Calculated properties

When Hf₂TiSiC₄ [#156] (P3m1 site ordering, fraction of unlike pairs = 10%) is calculated with hybrid DFT (HSE06), the total energy with respect to the P3m1 configuration with 20% unlike-atom pairs is -42.51 meV/atom. We ran SCAN+rVV10 on CdMg₂ZnS₄ [#156] (P3m1 site ordering, fraction of unlike pairs = 10%) (remark: doubtful: it includes the strain energy of another functional's geometry) and found that its total energy with respect to the P3m1 configuration with 20% unlike-atom pairs is 0.825 meV/atom.